When interstitial W in wurtzite GaN (P63mc) (with the pure elements as reservoirs) is calculated with HSE (remark: a lower state may be missing; an unsure finite-size correction; a hybrid suits this metal reservoir poorly; not checked against measurements), the formation energy E<sub>f</sub> of the defect with charge +5 for a Fermi level at the top of the valence band is 2.23 eV.
We ran r2SCAN with HSE06 band edges on a Pt-on-Si substitution in 4H-SiC (2b site, 4-fold coordinated by C, average neighbour distance 1.89 Å, at the chemical potentials giving the lowest formation energy, μ_Pt = -0.86 eV and μ_Si = -0.59 eV referenced to the elements) (remark: an unsure finite-size correction; not checked against measurements) and found that its formation energy E<sub>f</sub> of the defect with charge -3 for a Fermi level at the top of the valence band is 13.68 eV.
When a P interstitial in B<sub>4</sub>C (Cm) (dopant-favourable growth limit, μ_P − μ_P(elemental) = -1.33 eV) is calculated with r2SCAN with HSE06 band edges (remark: a lower state may be missing; not checked against measurements), the formation energy E<sub>f</sub> of the defect with charge +2 for a Fermi level at the top of the valence band is 6.19 eV, the formation energy E<sub>f</sub> of the defect with charge 0 for a Fermi level at the top of the valence band is 8.00 eV, the formation energy E<sub>f</sub> of the defect with charge -1 for a Fermi level at the top of the valence band is 10.09 eV, the formation energy E<sub>f</sub> of the defect with charge -2 for a Fermi level at the top of the valence band is 13.79 eV, the formation energy E<sub>f</sub> of the defect with charge -3 for a Fermi level at the top of the valence band is 17.21 eV and the formation energy with the Fermi level at midgap is 8.00 eV.
We ran r2SCAN with HSE06 band edges + a polaron self-interaction correction on a Ga-on-Si substitution in sinoite (Si<sub>2</sub>ON<sub>2</sub>) (optimal growth conditions for doping, Ga at -0.27 eV and Si at -1.69 eV on a chemical-potential scale where the pure elements are 0) (remark: not checked against measurements) and found that its formation energy E<sub>f</sub> of the defect with charge 0 for a Fermi level at the top of the valence band is 2.74 eV.
We ran r2SCAN+rVV10 with HSE06 band edges + a hydrogenic model with r2SCAN's band mass on vanadium (V, which isn't a vacancy) on Mo's site in 2H-MoS2 (P63/mmc) (in the growth that favours it most, with chemical potentials relative to the elements of -3.09 eV for V and -2.86 eV for Mo) (remark: not checked against measurements) and found that its formation energy E<sub>f</sub> of the defect with charge 0 for a Fermi level at the top of the valence band is 0.38 eV.
We ran r2SCAN with HSE06 band edges on Na on Sn's site in rutile SnO2 (P42/mnm) (in the growth that favours it most, with chemical potentials relative to the elements of -2.42 eV for Na and -3.41 eV for Sn) (remark: an unsure finite-size correction; not checked against measurements) and found that its formation energy E<sub>f</sub> of the defect with charge -3 for a Fermi level at the top of the valence band is 11.64 eV.
When F on P's site in zinc-blende InP (F-43m) (with the pure elements as reservoirs) is calculated with HSE (remark: not checked against measurements), the formation energy E<sub>f</sub> of the defect with charge 0 for a Fermi level at the top of the valence band is -1.28 eV.
When a P interstitial in periclase (MgO) (dopant-favourable growth limit, μ_P − μ_P(elemental) = 0 eV) is calculated with r2SCAN with HSE06 band edges (remark: a lower state may be missing; the guest may have taken a host atom's site; not checked against measurements), the formation energy E<sub>f</sub> of the defect with charge -3 for a Fermi level at the top of the valence band is 26.33 eV.